Computed values

r²SCAN molecular dynamics gives one impact of a neutral 25 eV H atom on m-HfO2(-111) fluorinated to 18.3 F atoms/nm² (incidence ⊥ surface, F 1.14 Å off the incident axis at height 1.0 Å, Hf 1.30 Å off it at depth 0.5 Å, slab T = 0 K, depth from the top host atom (+ below, − above)) (remark: one trajectory, not a mean) a ΔE_pot(t = 0.1 fs) of -0.02 eV, a ΔE_pot(t = 1 fs) of 0.02 eV, a ΔE_pot(t = 2 fs) of 0.28 eV, a ΔE_pot(t = 2.9 fs) of 1.06 eV, a ΔE_pot(t = 3.8 fs) of 1.72 eV and a ΔE_pot(t = 4.8 fs) of 2.28 eV. r²SCAN molecular dynamics gives one impact of a neutral 12 eV H atom on bare Si(100)-p(2×2) surface with asymmetric dimers (incident along the normal, aimed at a point 0.1 Å from the middle of the widest gap between the top atoms, on a line that passes 2.00 Å from Si 1.4 Å below the top and 0.10 Å from Si 2.7 Å below the top, slab at 0 K, depths below the host's highest atom, negative above it) (remark: one trajectory, not a mean) a ΔE_pot(t = 7.9 fs) of -0.13 eV, a ΔE_pot(t = 9.2 fs) of -0.43 eV, a ΔE_pot(t = 12 fs) of -0.16 eV, a ΔE_pot(t = 13.4 fs) of -0.11 eV, a ΔE_pot(t = 14.8 fs) of 0.05 eV and a ΔE_pot(t = 17.7 fs) of 0.60 eV. r²SCAN molecular dynamics gives one impact of a neutral 14.3 eV Xe atom on bare Pt(111) slab (impact at 45° to the surface normal on a slab at 0 K, incoming line at perpendicular distances of 1.61 and 0.84 Å from two uppermost Pt atoms, depth positive below the highest host atom and negative above) (remark: one trajectory, not a mean) a ΔE_pot(t = 77.3 fs) of 3.88 eV, a ΔE_pot(t = 91.3 fs) of 2.68 eV, a ΔE_pot(t = 144.9 fs) of 2.62 eV, a ΔE_pot(t = 196.9 fs) of 2.75 eV, a ΔE_pot(t = 231.3 fs) of 2.69 eV and a ΔE_pot(t = 283 fs) of 2.23 eV. r²SCAN molecular dynamics predicts that one impact of a neutral 15 eV He atom on bare W(100) (incident along the normal, on a line that passes 1.45 Å from W at the top and 1.70 Å from W at the top, slab at 0 K, depths below the host's highest atom, negative above it) (remark: one trajectory, not a mean) has a ΔE_pot(t = 0.5 fs) of 0.06 eV, a ΔE_pot(t = 2.9 fs) of 0.22 eV, a ΔE_pot(t = 5.4 fs) of 0.63 eV, a ΔE_pot(t = 7.9 fs) of 1.62 eV, a ΔE_pot(t = 10.5 fs) of 4.22 eV and a ΔE_pot(t = 13.5 fs) of 6.97 eV.